First-principles data

Crystal	Symmetry	Functional	Volume [Å3/atom]
PbSrPBr	Pmm2	rVV10	41.3